First-principles data

copper (Cu) in Fm-3m, no. 225, (111) cleavage with Ag replacing Cu atoms at the fracture plane, silver sheet concentration 2.01/nm², equivalent to 1 in every 9 primitive planar cells, neutral supercell, split at an interlayer distance of 2.06 Å | r2SCAN (remark: this method missed its lab check) | E_seg per Ag atom (bulk → relaxed cleavage surface, negative values weaken cohesion): -0.58 eV | relative change in relaxed cleavage energy compared with the pristine crystal: -5.9 %